HSE06 ΔSCF on r²SCAN+rVV10 geometries gives an F atom (bonded to Hf of the surface; accepting an H bond from O) of reacted HF (split into F (on Hf) and H (on O)) on OH-terminated amorphous HfO₂ (6.7 OH nm⁻²) (θ = 0.84 nm⁻²) (remark: not checked against measurements; one small patch, and a learned potential made the glass; other products may be lower) a F 1s binding energy shift relative to F bonded to H in gas-phase HF of -5.61 eV.
PBEsol ΔSCF on r²SCAN+rVV10 geometries gives an F atom (bonded to Ga; accepting an H bond from O; one of 2 alike) of intact adsorbed GaF3 on α-cristobalite SiO2(101) with 4.9 single silanols per nm² (coverage 0.61 per nm²) (remark: not checked against measurements) a F 1s binding energy shift relative to F bonded to Ga in gas-phase GaF₃ of -1.61 eV.
PBEsol ΔSCF on r²SCAN+rVV10 geometries predicts that an F atom (in F3Sn; bonded to Sn; accepting an H bond from O; one of 3 alike) of reacted SnF4 (split into F3HOSn (with OH from the slab, on O) and F (on Al)) on hydroxylated α-Al₂O₃(0001) termination with 15.3 μ-OH/nm² (θ = 0.73 nm⁻²) (remark: not checked against measurements; other products may be lower) has a F 1s binding energy shift relative to F bonded to Sn in gas-phase SnF₄ of -3.57 eV.
PBEsol ΔSCF on r²SCAN+rVV10 geometries predicts that an F atom (bonded to B; one of 3 alike) of intact adsorbed BF3 on silicon (100) surface (2×1) whose dimers each carry one hydrogen atom and one OH group, with all the groups on the same side of the row (θ = 0.85 nm⁻²) (remark: not checked against measurements) has a F 1s binding energy shift relative to F bonded to B in gas-phase BF₃ of -4.39 eV.